1. titanium aluminide (#123), bound B–vacancy pair, with the vacancy on the Ti site,: r2SCAN (remark: not checked against measurements; run without spin, though r2SCAN would give the crystal moments; it has a very soft mode at the vacancy, so its vibrations are rough) log₁₀ c_v for 50% B trapping at 100 °C (c_v in vacancies per host atom) -5.4, log₁₀ c_v for 50% B trapping at 400 °C (c_v in vacancies per host atom) -3.8, log₁₀ c_v for 50% B trapping at 800 °C (c_v in vacancies per host atom) -3.1
2. AlCTi2 (#194), bound B–vacancy pair, with the vacancy on the C site,: r2SCAN+rVV10 on rescaled r2SCAN geometries (remark: not checked against measurements) log₁₀ c_v for 50% B trapping at 100 °C (c_v in vacancies per host atom) -26.5, log₁₀ c_v for 50% B trapping at 400 °C (c_v in vacancies per host atom) -14.6, log₁₀ c_v for 50% B trapping at 800 °C (c_v in vacancies per host atom) -9.0